DFT results

Calculations on Cl diffusion along the Σ13 (510)[001] symmetric tilt grain boundary in fcc Cu with r²SCAN (remark: this method missed its lab check) yield a segregation energy from the Cu lattice interior, most stable bulk site as reference (negative = stable segregation) of -1.70 eV.

With r²SCAN, we obtain for Si on P's site in zinc-blende GaP (F-43m) (charge -1, atom: Si with 4 Ga at 2.35 Å, part of the defect) a ground-state q_Bader(Si) of -0.08 e.

Calculations on CCCHCHO* → CCCHCO* + H* on Ir(100) with optB88-vdW//rev-vdW-DF2 (remark: not checked against measurements) yield an energy change of the surface reaction, each species adsorbed on its own of -0.22 eV.

With r²SCAN+rVV10, we obtain for the band of the O-H stretch of weakly hydrogen-bonded OH bonded to Si (the lower in wavenumber of 2 such; one mode per cell) at the reacting site before the step O-SiMe3* + SiCl4 → O-SiCl3* + SiMe3Cl (earlier: SiMe3(NMe2) binds at O-H and loses NMe2 as HNMe2) on Q³ α-cristobalite SiO2(101) surface (4.9 SiOH nm⁻²) (A_cell = 1.6 nm²) (remark: such values missed their lab check in r2SCAN+rVV10; rough for a hydrogen-bonded group) a 0→1 transition wavenumber (Morse oscillator estimate) of 3499 cm-1.

With rev-vdW-DF2, we obtain for CH3F adsorbed on Si/Ti-terminated Ti5Si3(0001) (remark: the program warned about an electronic state) a minimum bond length from adsorbed-species fluorine to surface titanium of 2.21 Å, a longest intra-adsorbate C-H bond length of 1.10 Å and a carbon–fluorine bond length in the adsorbate of 1.44 Å.

With HSE06 on r²SCAN+rVV10 geometries, we obtain for polar o-phase ZrO2 (Pca21, No. 29) with S at an anion-site fraction of 3.12% (shift-across path via Pbcm (O crosses the cation planes), homogeneous reversal, Zr32O62S2 cell, zero stress) a calculated energy band gap (at the transition state) of 3.7 eV.

With rev-vdW-DF2, we obtain for the reaction CoCp(CO)2* → CoCp(CO)* + CO* on Si-terminated CoSi2(111) precovered with 6.1 Co per nm² (lateral cell area: 1.49 nm²) (remark: this method missed its lab check on clean surfaces' barriers; an adsorbed state may be short-lived; it may split as it lands) an ETS − EIS, with the adsorbed reactant as initial state of 0.19 eV.

Calculations on an O atom (bonded to 4 In; 3.76 Å from the defect) at an O vacancy (charge +2; the missing O was bonded to 1 In and 3 Zn; nearest metals Zn at 2.2 Å, In at 2.2 Å, Zn at 2.3 Å, Zn at 2.3 Å and In at 2.8 Å) in amorphous multicomponent oxide with In, Ga and Zn cations in a mole ratio of 5:1:3 with HSE06 on r²SCAN geometries (remark: such values missed their lab check; a learned potential made the glass) yield a C_Q (e²qQ/h) of ¹⁷O of 2.41 MHz.